[MACE-MPA-0 (machine-learned potential)] ScCu2InS4 (I-4), +0.75% biaxial strain in the (100) plane: total energy per atom referenced to zero strain = 0.326 meV/atom, average in-plane normal stress (+ tensile, − compressive) = 0.319 GPa
[PET-OMAD-S (machine-learned potential)] AlGa3PAs3 (Amm2, orthorhombic), uniaxially strained by +1.6% along [010]: total energy per atom referenced to zero strain = 1.771 meV/atom, applied uniaxial stress (σ > 0 for tension) = 1.599 GPa
[MACE-MPA-0 (machine-learned potential)] Pt2FeMn (Pmmm, orthorhombic), uniaxially strained by +1.6% along [010]: total energy per atom referenced to zero strain = 0.444 meV/atom, applied uniaxial stress (σ > 0 for tension) = 0.686 GPa
[CHGNet 0.3.0 (machine-learned potential)] Hf2N (P42/mnm), +3% uniaxial strain along [001]: total energy per atom referenced to zero strain = 5.053 meV/atom, applied uniaxial stress (σ > 0 for tension) = 3.285 GPa
[PET-MAD-S 1.6 (machine-learned potential)] AlCuRu (F-43m, cubic), ε_biax = -3% in the (111) plane: total energy per atom referenced to zero strain = 3.127 meV/atom, average in-plane normal stress (+ tensile, − compressive) = -1.275 GPa
[PET-MAD-S 1.6 (machine-learned potential)] NbMoN2 (P-3m1), +2% biaxial strain in the (0001) plane: total energy per atom referenced to zero strain = 12.93 meV/atom, average in-plane normal stress (+ tensile, − compressive) = 9.662 GPa
[PBE] MgAlInO4 (R3m, rhombohedral), +1.5% shear, axes [11-20] and [0001]: total energy per atom referenced to zero strain = 0.576 meV/atom, τ = 1.048 GPa
[PBEsol] MgCd2ZnO4 (Cm), -2.25% uniaxial strain along [100]: total energy per atom referenced to zero strain = 1.707 meV/atom, applied uniaxial stress (σ > 0 for tension) = -1.674 GPa
[rigid-ion Morse (force field)] SnTiBa2O6 (P4/mmm, tetragonal), ε_biax = +2.4% in the (001) plane: total energy per atom referenced to zero strain = 11.40 meV/atom, average in-plane normal stress (+ tensile, − compressive) = 5.441 GPa
[PBEsol] beta-TeO3, +3.38% shear, axes [0001] and [11-20]: total energy per atom referenced to zero strain = 6.842 meV/atom, τ = 5.531 GPa
[SevenNet-0 (machine-learned potential)] magnetite (Fe3O4), ε_biax = -1.6% in the (001) plane: total energy per atom referenced to zero strain = 2.283 meV/atom, average in-plane normal stress (+ tensile, − compressive) = -2.072 GPa
[PBE] AlGa5As6 (R3, rhombohedral), ε_biax = +2.4% in the (0001) plane: total energy per atom referenced to zero strain = 12.17 meV/atom, average in-plane normal stress (+ tensile, − compressive) = 3.268 GPa
[PET-MAD-S 1.6 (machine-learned potential)] AlGaN2 (P3m1, trigonal), ε_biax = -1.6% in the (10-10) plane: total energy per atom referenced to zero strain = 7.027 meV/atom, average in-plane normal stress (+ tensile, − compressive) = -6.612 GPa
[EAM (force field)] Mo3WTa3 (R3m, rhombohedral), ε_biax = -1.5% in the (0001) plane: total energy per atom referenced to zero strain = 9.466 meV/atom, average in-plane normal stress (+ tensile, − compressive) = -6.138 GPa
[WC] α-quartz SiO2 (P3221), +1% uniaxial strain along [0001]: total energy per atom referenced to zero strain = 0.253 meV/atom, applied uniaxial stress (σ > 0 for tension) = 0.897 GPa
[PET-OMat-S (machine-learned potential)] AlInCu2O4 (C2/m, monoclinic), +1% (010) biaxial strain, out-of-plane dimension fixed: total energy per atom referenced to zero strain = 2.765 meV/atom, average in-plane normal stress (+ tensile, − compressive) = 3.624 GPa
[MACE-MPA-0 (machine-learned potential)] Ga6WZr (C2/m, monoclinic), ε_biax = +1% in the (010) plane: total energy per atom referenced to zero strain = 1.469 meV/atom, average in-plane normal stress (+ tensile, − compressive) = 1.432 GPa
[MACE-MPA-0 (machine-learned potential)] Al3CuNiRu3 (Amm2, orthorhombic), ε_biax = +1% in the (001) plane: total energy per atom referenced to zero strain = 2.651 meV/atom, average in-plane normal stress (+ tensile, − compressive) = 3.164 GPa
[LDA] CoTiSi (Pnma, orthorhombic), uniaxially strained by -1.5% along [010]: total energy per atom referenced to zero strain = 1.594 meV/atom, applied uniaxial stress (σ > 0 for tension) = -3.088 GPa
[PET-MAD-S 1.6 (machine-learned potential)] SnGeO4 (Cmmm), +3% uniaxial strain along [001]: total energy per atom referenced to zero strain = 9.732 meV/atom, applied uniaxial stress (σ > 0 for tension) = 9.511 GPa
[EAM (force field)] Ni9PtFe2 (P4/mmm, tetragonal), ε_biax = +3% in the (001) plane: total energy per atom referenced to zero strain = 7.235 meV/atom, average in-plane normal stress (+ tensile, − compressive) = 2.886 GPa
[PET-OMat-S (machine-learned potential)] ZnO (F-43m, cubic), ε_biax = -3% in the (110) plane: total energy per atom referenced to zero strain = 14.06 meV/atom, average in-plane normal stress (+ tensile, − compressive) = -5.937 GPa
[PET-OMat-S (machine-learned potential)] AlGa3P3As (Cm, monoclinic), +3% (001) biaxial strain, out-of-plane dimension fixed: total energy per atom referenced to zero strain = 19.70 meV/atom, average in-plane normal stress (+ tensile, − compressive) = 4.569 GPa
[PET-MAD-S 1.6 (machine-learned potential)] CsAlSeTe (Fmmm), +1.5% uniaxial strain along [010]: total energy per atom referenced to zero strain = 0.504 meV/atom, applied uniaxial stress (σ > 0 for tension) = 0.296 GPa
[PBE] SnSi3C4 (P-43m), +1% uniaxial strain along [111], other dimensions held: total energy per atom referenced to zero strain = 1.544 meV/atom, applied uniaxial stress (σ > 0 for tension) = 4.242 GPa
[LDA] GaInSb2 (P3m1, trigonal), ε_biax = -3% in the (0001) plane: total energy per atom referenced to zero strain = 19.70 meV/atom, average in-plane normal stress (+ tensile, − compressive) = -3.606 GPa
[PET-MAD-S 1.6 (machine-learned potential)] Ti3ZrO8 (P-4m2, tetragonal), uniaxially strained by +1.5% along [001]: total energy per atom referenced to zero strain = 1.056 meV/atom, applied uniaxial stress (σ > 0 for tension) = 1.832 GPa
[GFN1-xTB (tight binding)] karrooite (Ti2MgO5), ε_biax = -1% in the (001) plane: total energy per atom referenced to zero strain = 1.757 meV/atom, average in-plane normal stress (+ tensile, − compressive) = -2.859 GPa
[PBEsol] K3As (Fm-3m), +2% biaxial strain in the (110) plane: total energy per atom referenced to zero strain = 2.577 meV/atom, average in-plane normal stress (+ tensile, − compressive) = 0.627 GPa
[PET-OMat-S (machine-learned potential)] CdZnP2S6, nanosheet, biaxial in-plane strain ε = -1%: total energy per atom referenced to zero strain = 1.683 meV/atom, mean in-plane stress (σ_xx + σ_yy)/2 (negative in compression) = -0.842 N/m
[PBE] Zr3HfN4 (P4/mmm, tetragonal), ε_biax = +2.4% in the (001) plane (remark: doubtful): total energy per atom referenced to zero strain = 21.95 meV/atom
[PET-MAD-S 1.6 (machine-learned potential)] rock-salt HfC (Fm-3m, cubic), +3.38% shear, axes [001] and [110]: total energy per atom referenced to zero strain = 6.968 meV/atom, τ = 5.335 GPa